V2OsB2 [Pmmn], (001) surface by RPBE (remark: on (001), next to Os) → RPBE activation energy for N₂ dissociation from the gas phase 0.02 eV, activation barrier E_a for N₂(ads) dissociation calculated with the RPBE functional 0.88 eV, N₂ dissociation TS energy (RPBE) 0.02 eV, RPBE dissociative adsorption energy of N₂ (adjacent fragments) -0.96 eV
LaTh₂GeSi₄(010) surface [Amm2] by RPBE (remark: on the LaGe side of (010), next to Ge, La and Th) → RPBE activation energy for N₂ dissociation from the gas phase 0.88 eV, activation barrier E_a for N₂(ads) dissociation calculated with the RPBE functional 1.18 eV, N₂ dissociation TS energy (RPBE) 0.88 eV, RPBE dissociative adsorption energy of N₂ (adjacent fragments) -0.07 eV